Calculated properties

r2SCAN+rVV10//rev-vdW-DF2 gives NH2NH on Ru(10-15) with 2.4 Me-amd nm⁻² preadsorbed (1.69 nm² cell, Me-amd: N,N'-dimethylacetamidinate) (remark: the same calculation in rev-vdW-DF2 missed its lab check on clean surfaces; the clean surface was searched harder than the layer; the clean surface's cell may differ in width) an E_ads − E_ads(clean surface), positive if weaker of 0.70 eV. RPBE//rev-vdW-DF2 gives I_ad on Cp/Ir(111) with a Cp surface density of 1.9 nm⁻² (1.61 nm² cell) (remark: the same calculation in rev-vdW-DF2 missed its lab check on clean surfaces; the layer has a lower arrangement that the search missed; the clean surface's cell may differ in width) an E_ads − E_ads(clean surface), positive if weaker of 0.36 eV. r2SCAN+rVV10//rev-vdW-DF2 predicts that MoCl5 on H-precovered Mo(321) (10.8 H/nm²) (1.11 nm² cell) (remark: the same calculation in rev-vdW-DF2 missed its lab check on clean surfaces; it may split as it lands; an adsorbed state may be short-lived) has an E_ads − E_ads(clean surface), positive if weaker of 1.78 eV. RPBE//rev-vdW-DF2 predicts that SiHCl3 adsorbed on Si-terminated MnP-type RhSi(011) (axes b < a < c) precovered with 7.6 Cl per nm² (1.58 nm² cell) (remark: the same calculation in rev-vdW-DF2 missed its lab check on clean surfaces; it binds differently on the clean surface) has an E_ads − E_ads(clean surface), positive if weaker of -0.05 eV. optB88-vdW//rev-vdW-DF2 gives TiBr4 adsorbed on Si-terminated C54-TiSi2(111) precovered with 3.7 N(CH3)2 per nm² (1.36 nm² cell) (remark: the same calculation in rev-vdW-DF2 missed its lab check on clean surfaces; an adsorbed state may be short-lived; it binds differently on the clean surface) an E_ads − E_ads(clean surface), positive if weaker of 0.07 eV. r2SCAN+rVV10//rev-vdW-DF2 gives AlH3(N(CH3)3) adsorbed on Al/Rh-terminated RhAl(110) precovered with 15.8 Al per nm² (1.01 nm² cell) (remark: the same calculation in rev-vdW-DF2 missed its lab check on clean surfaces; the surface itself rearranges; an adsorbed state may be short-lived; it may split as it lands) an E_ads − E_ads(clean surface), positive if weaker of 2.44 eV. RPBE//rev-vdW-DF2 gives SiH3Cl adsorbed on Si-terminated IrSi(011) (axes b < a < c) precovered with 2.5 CH2CHCH2 per nm² (1.57 nm² cell) (remark: the same calculation in rev-vdW-DF2 missed its lab check on clean surfaces; an adsorbed state may be short-lived) an E_ads − E_ads(clean surface), positive if weaker of 0.00 eV. RPBE//rev-vdW-DF2 gives MoF5 on Si-terminated Mo3Si(110) with 5.9 preadsorbed CH3 per nm² (1.35 nm² cell) (remark: the same calculation in rev-vdW-DF2 missed its lab check on clean surfaces; the layer rearranges into a higher form than its reference, and a lower one may exist; an adsorbed state may be short-lived) an E_ads − E_ads(clean surface), positive if weaker of 1.85 eV. optB88-vdW//rev-vdW-DF2 predicts that H2 adsorbed on the mixed aluminum/iridium-terminated (110) face of IrAl already covered with 8.8 CH3 species per square nanometer (1.02 nm² cell) (remark: the same calculation in rev-vdW-DF2 missed its lab check on clean surfaces; it may split as it lands) has an E_ads − E_ads(clean surface), positive if weaker of -0.02 eV. rev-vdW-DF2 predicts that SiH4 adsorbed on I-precovered (6.5 nm⁻²) Si-terminated TaSi2(10-12) (1.53 nm² cell) (remark: this method missed its lab check on clean surfaces; the surface itself rearranges; an adsorbed state may be short-lived; the search may have missed a lower arrangement of the layer; the clean surface was searched harder than the layer; it binds differently on the clean surface) has an E_ads − E_ads(clean surface), positive if weaker of 0.60 eV. RPBE//rev-vdW-DF2 gives atomic I adsorbed on Rh(111) precovered with 1.9 (Cp) per nm² (1.57 nm² cell) (remark: the same calculation in rev-vdW-DF2 missed its lab check on clean surfaces; the clean surface's cell may differ in width) an E_ads − E_ads(clean surface), positive if weaker of 0.09 eV. RPBE//rev-vdW-DF2 predicts that Ni(iPr-amd)2 adsorbed on Ni/Si-terminated NiSi(111) precovered with 3.9 CH3 per nm² (1.54 nm² cell, iPr-amd: N,N'-diisopropylacetamidinate) (remark: the same calculation in rev-vdW-DF2 missed its lab check on clean surfaces; an adsorbed state may be short-lived; it binds differently on the clean surface) has an E_ads − E_ads(clean surface), positive if weaker of 0.85 eV.